{"formula": "wurtzite-type CoO(0001) surface with a bridging OH coverage of 5.7 nm⁻² (model of the native oxide of Co)", "case": "reaction HfCp(NMe2)3 → Hf(C5H5)(NMe2)2* + NMe2* (HfCp(NMe2)3 = (cyclopentadienyl)tris(dimethylamido)hafnium), 1.40 nm² cell", "xc": "r2SCAN+rVV10", "partial charge of the reacting Co atom at the transition state from Bader analysis [e]": 1.23, "partial charge of the reacting O atom at the transition state from Bader analysis [e]": -1.30, "partial charge of the reacting Hf atom at the transition state from Bader analysis [e]": 2.51, "partial charge of the reacting N atom at the transition state from Bader analysis [e]": -1.14}
{"formula": "bare Co(0001)", "case": "reaction Co(CO)3(NO) → O* + C3CoNO3*, 0.84 nm² cell", "xc": "r2SCAN+rVV10", "partial charge of the reacting Co atom at the transition state from Bader analysis [e]": 0.25, "partial charge of the reacting N atom at the transition state from Bader analysis [e]": -0.69, "partial charge of the reacting O atom at the transition state from Bader analysis [e]": -0.73}
{"formula": "bare Cu(111)", "case": "reaction CoCp(CO)2 → Co(C5H5)(CO)* + CO* (CoCp(CO)2 = dicarbonyl(cyclopentadienyl)cobalt) at a full inhibitor layer of aniline (bound by aniline → C6H6N* + ½ H2; 5.4 per nm²), less one molecule per cell,, 1.48 nm² cell", "xc": "r2SCAN+rVV10", "partial charge of the reacting Co atom at the transition state from Bader analysis [e]": 0.50, "partial charge of the reacting C atom at the transition state from Bader analysis [e]": 0.83}